Computed values

LaGeSn (I-4m2), (100) surface, 4.3 Å film | LDA (remark: doubtful: it includes the strain energy of another functional's geometry) | surface energy 0.82 J/m2
fcc Cu, (0 0 1) surface plane, 5.5 Å film | GGA-PBE | mean distance to the nearest neighbour 2.538 Å | distance between the film's outermost nuclei 3.544 Å | shortest distance between two atoms 2.538 Å
GeSi5 (C2/m, No. 12) | GGA-PBEsol | lattice constant a 20.09 Å | lattice constant b 3.870 Å | lattice constant c 6.698 Å | density 2.882 g/cm³ | mean distance to the nearest neighbour 2.357 Å | β of the conventional cell 109.5 °
Hf4CN3 (I4/mmm, No. 139), boron substituting for nitrogen (site 2 of 2), 16.7% B | rVV10 | density of states within about 0.4 eV of the Fermi level 0.227 states/eV per atom
ordered Mg0.4Zn0.6O (Cm, No. 8) | GGA-PBEsol | mean electron mass 0.24 m_e
ZrScBC2 (Cmcm, No. 63) | GGA-PBEsol | volume 11.6 Å³/atom
1T-HfSe2, nanosheet, 2 layers | PBE0@PBE | calculated band gap 1.87 eV; vs experimental value: bulk HfSe2 (P-3m1): band gap 1.1 eV
TiGeSi (F222, No. 22) | MACE-MPA-0 (machine-learned potential) | volume 15.1 Å³/atom
ordered Sn0.25Si0.75O2 (Immm, No. 71), gallium substituting for silicon (6-fold site), 1 in 12 | GGA-PBEsol (remark: doubtful: it includes the strain energy of another functional's geometry) | substitution energy 3.94 eV
4H-SiC, (10-10) surface plane, 8.0 Å film, hydrogen-capped | HSE06 | electron affinity 1.89 eV
NiSi, (001) film, about 8 Å thick, with Al for the outermost Si | GGA-PBE | density of states within about 0.2 eV of the Fermi level 0.413 states/eV per atom
Al3InAsSb3 (Pm) | GGA-PBEsol | density 4.587 g/cm³ | mean distance to the nearest neighbour 2.593 Å | lattice constant a 7.493 Å | lattice constant b 4.332 Å | lattice constant c 7.516 Å | β of the conventional cell 109.3 °